Relaxed structures from a DFT study of S on P's site next to a vacancy of Ga in GaP (F-43m)

They can include metastable forms, forms that only their symmetry keeps from distorting, and reference structures, such as a clean host or a free molecule. Many lattices were held, and may come from another functional. Learned potentials proposed many of the starting structures, and made any amorphous part.

A supercell with the defect (107 Ga, 107 P and 1 S atoms, charge -2), relaxed in r2SCAN:
215
Lattice="0 0 16.3558 0 16.3559 0 -16.3559 0 0" pbc="T T T"
Ga -10.908 -0.001 0.002
Ga -5.447 0 0.001
Ga 0.001 -0.001 0.004
Ga -8.177 2.73 0.001
Ga -2.71 2.752 0.018
Ga -5.426 5.469 0.018
Ga -8.179 8.179 0.004
Ga -10.928 10.886 0.018
Ga -5.435 10.905 -0.001
Ga -13.648 13.607 0.018
Ga -8.179 13.626 0.002
Ga -2.722 13.614 -0.001
Ga -16.264 5.537 0.056
Ga -13.703 8.109 0.072
Ga -2.636 8.27 0.061
Ga -0.067 10.828 0.075
P -14.993 1.371 1.362
P -9.541 1.365 1.363
P -4.082 1.368 1.362
P -12.274 4.098 1.369
P -6.81 4.096 1.362
P -1.338 4.125 1.366
P -9.548 6.819 1.362
P -4.053 6.841 1.366
P -12.298 9.537 1.366
P -6.808 9.541 1.362
P -14.996 12.238 1.367
P -9.545 12.264 1.362
P -4.079 12.259 1.372
P -12.27 14.99 1.362
P -6.813 14.993 1.364
P -1.359 14.986 1.363
P -15.127 6.949 1.488
P -1.224 9.406 1.498
Ga -13.692 5.541 2.63
Ga -2.636 10.842 2.634
Ga -13.634 0 2.725
Ga -8.179 -0.001 2.723
Ga -10.912 2.736 2.716
Ga -5.452 2.726 2.724
Ga -0.002 2.742 2.726
Ga -8.184 5.457 2.722
Ga -2.729 5.451 2.738
Ga -10.933 8.182 2.721
Ga -5.437 8.177 2.727
Ga -8.179 10.9 2.725
Ga -16.352 13.602 2.723
Ga -10.914 13.62 2.731
Ga -5.442 13.621 2.717
Ga -2.721 16.35 2.722
Ga -13.703 10.832 2.795
P -15.127 9.415 3.955
P -12.275 1.374 4.086
P -6.816 1.363 4.089
P -1.361 1.362 4.086
P -14.998 4.127 4.062
P -9.548 4.095 4.087
P -4.093 4.085 4.096
P -12.298 6.826 4.078
P -6.817 6.818 4.086
S -1.38 6.801 4.103
P -9.548 9.542 4.085
P -4.054 9.538 4.063
P -1.354 12.239 4.081
P -12.278 12.256 4.077
P -6.805 12.26 4.087
P -14.993 14.987 4.085
P -9.542 14.993 4.087
P -4.084 14.987 4.088
Ga -10.91 0.004 5.447
Ga -8.184 2.731 5.446
Ga -13.65 2.754 5.434
Ga -10.929 5.477 5.427
Ga -8.184 8.182 5.446
Ga -13.691 8.273 5.362
Ga -16.264 10.847 5.367
Ga -10.918 10.906 5.449
Ga -5.426 10.886 5.435
Ga -13.628 13.617 5.449
Ga -8.175 13.624 5.447
Ga -2.703 13.607 5.429
Ga -16.353 16.351 5.447
Ga -5.448 16.351 5.446
Ga -2.725 2.72 5.451
Ga -5.459 5.453 5.451
Ga -0.014 5.452 5.452
Ga -2.729 8.166 5.453
P -14.993 1.369 6.807
P -9.544 1.366 6.812
P -4.09 1.359 6.816
P -12.273 4.099 6.805
P -6.819 4.088 6.816
P -1.37 4.086 6.818
P -14.998 6.842 6.777
P -9.548 6.817 6.809
P -4.093 6.808 6.818
P -12.274 9.535 6.806
P -6.81 9.542 6.808
P -1.338 9.538 6.778
P -15 12.263 6.808
P -9.541 12.266 6.812
P -4.08 12.262 6.806
P -12.268 14.994 6.812
P -6.813 14.991 6.813
P -1.363 14.988 6.81
Ga -13.631 0.002 8.173
Ga -8.179 0 8.175
Ga -10.912 2.734 8.169
Ga -5.452 2.727 8.177
Ga 0.002 2.726 8.177
Ga -13.65 5.47 8.15
Ga -8.184 5.458 8.173
Ga -2.725 5.453 8.184
Ga -10.912 8.187 8.168
Ga -5.452 8.18 8.178
Ga -0.002 8.177 8.162
Ga -13.628 10.906 8.162
Ga -8.177 10.903 8.173
Ga -2.71 10.886 8.152
Ga -16.348 13.623 8.169
Ga -10.906 13.629 8.175
Ga -5.445 13.623 8.171
Ga -2.721 16.351 8.174
P -12.268 1.366 9.538
P -6.815 1.363 9.541
P -1.363 1.363 9.541
P -14.993 4.096 9.534
P -9.544 4.091 9.538
P -4.09 4.088 9.544
P -12.275 6.817 9.53
P -6.816 6.815 9.541
P -1.361 6.818 9.542
P -14.993 9.541 9.533
P -9.541 9.541 9.539
P -4.082 9.542 9.535
P -12.267 12.267 9.54
P -6.812 12.266 9.539
P -1.361 12.259 9.531
P -14.993 14.994 9.54
P -9.541 14.993 9.54
P -4.087 14.99 9.539
Ga -10.906 0 10.903
Ga -5.449 -0.001 10.904
Ga 0.002 -0.002 10.905
Ga -13.631 2.731 10.902
Ga -8.179 2.729 10.904
Ga -2.721 2.73 10.909
Ga -16.353 5.457 10.909
Ga -10.91 5.457 10.9
Ga -5.448 5.457 10.909
Ga -13.634 8.179 10.904
Ga -8.179 8.181 10.905
Ga -2.721 8.182 10.909
Ga -10.908 10.902 10.905
Ga -5.447 10.903 10.903
Ga 0.001 10.9 10.905
Ga -13.632 13.626 10.905
Ga -8.178 13.628 10.904
Ga -2.722 13.624 10.902
P -14.993 1.364 12.266
P -9.541 1.364 12.266
P -4.087 1.364 12.269
P -12.268 4.092 12.265
P -6.813 4.091 12.269
P -1.362 4.094 12.272
P -14.993 6.818 12.272
P -9.542 6.817 12.267
P -4.084 6.816 12.272
P -12.27 9.542 12.27
P -6.813 9.54 12.267
P -1.359 9.54 12.273
P -14.992 12.263 12.271
P -9.541 12.266 12.268
P -4.085 12.265 12.268
P -12.267 14.992 12.267
P -6.814 14.993 12.267
P -1.361 14.991 12.269
Ga -13.632 -0.001 13.633
Ga -8.178 0 13.632
Ga -2.722 0.002 13.636
Ga -16.348 2.734 13.637
Ga -10.905 2.728 13.631
Ga -5.445 2.733 13.637
Ga -13.628 5.455 13.643
Ga -8.175 5.456 13.635
Ga -10.914 8.173 13.639
Ga -5.442 8.186 13.638
Ga -8.179 10.901 13.634
Ga -2.722 10.904 13.645
Ga -10.91 13.624 13.636
Ga -5.449 13.628 13.632
Ga -0.005 13.618 13.641
Ga -2.703 5.475 13.652
Ga -16.352 8.181 13.658
Ga -13.648 10.886 13.653
P -12.267 1.363 14.993
P -6.812 1.365 14.994
P -1.361 1.372 15
P -15 4.095 14.996
P -9.541 4.092 14.993
P -4.08 4.098 14.997
P -12.278 6.826 15.003
P -6.806 6.817 15
P -1.354 6.823 15.02
P -14.996 9.537 15.022
P -9.545 9.542 14.996
P -4.079 9.532 15.001
P -12.271 12.263 14.997
P -6.814 12.265 14.994
P -1.35 12.253 15.007
P -14.992 14.989 14.996
P -9.541 14.992 14.993
P -4.085 14.992 14.995
Ga -13.628 2.742 16.353
Ga -10.918 5.455 16.353
